Simulation summary

PBEsol predicts that tetragonal LaYBi (P4/nmm, No. 129) has an elastic stiffness c33 of 120.5 GPa, an elastic stiffness c44 of 22.45 GPa, an isotropic Poisson ratio (VRH) of 0.276, a vL (polycrystal) of 3.536 km s⁻¹, a speed of sound (shear waves, polycrystal) of 1.968 km s⁻¹ and a Debye characteristic temperature from elastic data of 206.8 K.
PBEsol gives the orthorhombic RbIO3 (110) surface (Pmn2_1, No. 31) (10.9 Å thick) a conduction band minimum below the vacuum level of 2.87 eV.
SevenNet-l3i5+D3(BJ) (machine-learned potential) predicts that orthorhombic Ca8BiAs3O2 (Amm2, No. 38) has a speed of sound (shear waves, polycrystal) of 2.658 km s⁻¹ and a Debye characteristic temperature from elastic data of 309.1 K.
r²SCAN+rVV10 predicts that the orthorhombic CaPb2Te3 (010) surface (Immm, No. 71) (9.6 Å thick) has a surface energy σ of 0.41 J/m^2.
r2SCAN predicts that the rhombohedral AuAg3In (11-20) surface (R3m, No. 160) (5.9 Å thick) has a computed E_gap of 0.00 eV.
PBEsol gives the (11-20) surface of YNiAl4Ge2 (R-3m) (8.1 Å film) a density of electronic states g(E) within roughly 0.2 eV on either side of the Fermi level of 0.440 states/eV per atom.
PBEsol predicts that the trigonal MgCd2Se2Te (11-20) surface (P3m1, No. 156) (6.6 Å thick) has an E_vac − E_VBM of 5.59 eV.
r2SCAN gives monoclinic ordered Ba2CdAs1.5P0.5 (Cm, No. 8) a ΔHf of -1.10 eV atom⁻¹.
r2SCAN predicts that the trigonal Pd2AuCuSn4 (10-10) surface (P-3m1, No. 164) (10.7 Å thick) has a surface energy σ of 0.89 J/m^2.
PBEsol predicts that monoclinic Ni2Al5 (C2/c, No. 15) has a compression modulus of 118 GPa.
HISS+SOC gives monoclinic ordered Hf0.5Zr1.5V2C3N (Pm, No. 6) a computed E_gap of 0.00 eV.
r2SCAN predicts that Sn substituting for Ga in RuPdGaAl (F-43m) (1 in 8) has an energy of substitution of 1.35 eV.
rev-vdW-DF2 gives triclinic ZrSn3Se6Te2 (P1, No. 1) (remark: doubtful: the cell and its end members may not have kept one structure) a ΔH_mix relative to Zr2Se3Te (Cc) and Sn2Se3Te (Cc) of 29.25 meV atom⁻¹.
optB88-vdW predicts that the tetragonal SrPdTe (110) surface (I4_1md, No. 109) (14.1 Å thick) (remark: doubtful: it includes the strain energy of another functional's geometry) has a surface energy σ of 0.63 J/m^2.
MACE-MPA-0 (machine-learned potential) predicts that a vanadium atom occupying a Hf lattice site (next to 10 Hf and 2 Si) in tetragonal Hf8Si (I4/mmm, No. 139) (1 of 24 replaced) has an energy of substitution of 0.47 eV.
r²SCAN+SOC gives the tetragonal CaCu9Cd2 (100) surface (P4/mbm, No. 127) (12.4 Å thick) a workfunction of 4.39 eV.